## calcite-type AlBO3 in R-3c, +3% biaxial strain in the (0001) plane, other dimensions held
HSE06@PBE results
calculated energy gap: 7.61 eV

## Ti₂Ag in I4/mmm, in the Zr₂Ag lattice
DFT (LDA) results
mean nearest-neighbor separation: 2.943 Å
average nearest-neighbor distance at the 12-coordinate Ti site: 3.039 Å

## Y₂Co₁₂Ge₇ in P6̄
DFT-PBE results
maximum local spin moment: 0.700 Bohr magnetons

## ScGa₃O₆ in R3
DFT-PBE results
volume per atom: 10.6 Å3/atom

## La₃Ti₂N₃O₄ in I4̄m2
DFT-PBE results
hole conductivity effective mass (directional harmonic mean): 0.580 m0

## AlB₅P₆ in P6̄2m
rVV10 results
frequency of the lowest Γ-point optical mode (negative values denote imaginary frequencies): -118.3 cm^-1

## La2FeAlO6 in P4/mmm
MACE-MPA-0 (machine-learned potential) results
bulk modulus: 178 GPa

## SnSiO₄ in Cmmm, applied [001]–[010] shear of +6.75%
DFT-PBEsol results
effective mass of electrons: 0.27 m0

## GeSiO₄ in C222₁, +0.5% biaxial strain parallel to (010)
DFT-PBEsol results
calculated direct band gap: 4.335 eV

## LiBiI₄ in Imma, -0.5% biaxial strain parallel to (001)
DFT-PBE results
volume per atom: 40.6 Å3/atom

## Cd₆ZnSTe₆ in Cm
DFT-PBEsol results
hole conductivity effective mass (directional harmonic mean): 0.145 m0

## CaCu5-type LaNi5 in P6/mmm, -1% biaxial strain in the (0001) plane
DFT-PBEsol results
magnetic moment per atom: 0.21 μB/atom